DFT results

According to r2SCAN+rVV10, KNaMgSnSe$_{4}$ (P2/c) has a theoretical density of 4.39 g/cm^3, a decomposition energy (negative if stable) of 24 meV per atom and a cohesive energy of 3.38 eV per atom.